Simulation summary

crystal & symmetry & system & functional & work function [eV] & experimental value \\
\hline
(100)-oriented SrCu$_{2}$O$_{3}$ surface & Cmmm & 5.9 Å film & DFT (PBEsol) & 4.09 & - \\
(0001)-oriented Ni$_{3}$Sn surface & P6$_{3}$/mmc & 4.2 Å film & DFT-LDA & 4.82 & - \\
(100)-oriented TiW surface & Cmmm & 11.0 Å film & r2SCAN meta-GGA & 3.83 & - \\
WP2 & Cmc21 & (010) surface, 22.2 Å film & DFT-LDA & 5.12 & - \\
(100)-oriented body-centered tetragonal indium surface & - & 13.4 Å film & DFT (PBEsol) & 4.00 & In (tetragonal, In type, I4/mmm): work function = 4.08 eV \\
(010)-oriented Ta$_{5}$WC$_{6}$ surface & Cmmm & 13.4 Å film & DFT (PBE) & 3.78 & - \\
Rh3Te4 & C2/m & (001) surface, 11.8 Å film & DFT (PBEsol) & 4.76 & - \\
Hf$_{3}$TaSSe$_{7}$ & - & ultrathin sheet & DFT (PBE) & 4.97 & - \\